{"compound": "Rb₂MgMnH₆", "space_group": "P3̄m1, trigonal", "method": "r2SCAN", "formation energy per atom [eV atom⁻¹]": -0.26}
{"compound": "PbTaO₄", "space_group": "P2/c, monoclinic", "method": "r2SCAN+rVV10", "formation energy per atom [eV atom⁻¹]": -2.33}
{"compound": "iron vanadate-II", "observed": "FeVO4 (P-1): formation enthalpy = -277.72 kcal/mol (298 K)", "method": "r2SCAN+U+rVV10", "formation energy per atom [eV atom⁻¹]": -2.05}
{"compound": "S2O3F4", "space_group": "P-1", "method": "r2SCAN+D4", "formation energy per atom [eV atom⁻¹]": -1.55}
{"compound": "CrVN₂", "space_group": "Pmm2, orthorhombic", "method": "r2SCAN+rVV10", "formation energy per atom [eV atom⁻¹]": -1.10}
{"compound": "CdMnOF₂", "space_group": "Cc, monoclinic", "method": "r2SCAN+U", "formation energy per atom [eV atom⁻¹]": -2.24}
{"compound": "SrZn₂", "space_group": "P4₂/mmc, tetragonal", "system": "without spin polarization", "method": "r2SCAN", "formation energy per atom [eV atom⁻¹]": -0.25}
{"compound": "Ta₃Nb₂B₆", "space_group": "Amm2, orthorhombic", "method": "PBE", "formation energy per atom [eV atom⁻¹]": -0.81}
{"compound": "C₂N₂Se₂", "space_group": "P2₁2₁2, orthorhombic", "method": "r2SCAN+D4", "formation energy per atom [eV atom⁻¹]": 0.60}
{"compound": "Si₃Br₇", "space_group": "P1̄, triclinic", "method": "r2SCAN+D4", "formation energy per atom [eV atom⁻¹]": -0.62}
{"compound": "Ti₃RhCu", "space_group": "I4mm, tetragonal", "method": "r2SCAN", "formation energy per atom [eV atom⁻¹]": -0.39}
{"compound": "cesium cobalt trichloride", "space_group": "P6₃/mmc, hexagonal", "method": "r2SCAN", "formation energy per atom [eV atom⁻¹]": -1.58}
{"compound": "Fe3Ge4As3", "space_group": "R-3m", "method": "r2SCAN", "formation energy per atom [eV atom⁻¹]": 0.12}
{"compound": "Y2MnCo2Ni", "space_group": "C2/m", "method": "r2SCAN", "formation energy per atom [eV atom⁻¹]": -0.17}
{"compound": "V₃BrCl₅", "space_group": "Cm, monoclinic", "method": "r2SCAN", "formation energy per atom [eV atom⁻¹]": -1.61}
{"compound": "La2CuAuSe4", "space_group": "P2/c", "method": "PBEsol", "formation energy per atom [eV atom⁻¹]": -1.31}
{"compound": "LiAl(CN₂)₂", "space_group": "Pmma, orthorhombic", "method": "r2SCAN", "formation energy per atom [eV atom⁻¹]": -0.58}
{"compound": "HgPt₂Se₃", "space_group": "P3̄m1, trigonal", "method": "r2SCAN", "formation energy per atom [eV atom⁻¹]": -0.43}
{"compound": "KNbS2", "space_group": "P63/mmc", "method": "HSEsol", "formation energy per atom [eV atom⁻¹]": -1.40}
{"compound": "LuCuBeS₃", "space_group": "Cmc2₁, orthorhombic", "method": "r2SCAN", "formation energy per atom [eV atom⁻¹]": -1.35}
{"compound": "strontium lutetium oxide", "space_group": "Cmcm, orthorhombic", "method": "PBE", "formation energy per atom [eV atom⁻¹]": -3.27}
{"compound": "La₃O₄", "space_group": "P3̄m1, trigonal", "method": "PBEsol", "formation energy per atom [eV atom⁻¹]": -3.27}
{"compound": "Ca2SiB7", "space_group": "Pmc21", "method": "r2SCAN", "formation energy per atom [eV atom⁻¹]": -0.47}
{"compound": "BaTaPN₄", "space_group": "I4̄, tetragonal", "method": "r2SCAN", "formation energy per atom [eV atom⁻¹]": -1.08}